First-principles data

Calculations on Cs2Cu3InS4 (C222) with r2SCAN+rVV10 yield an atomic volume of 22.6 Å³ per atom.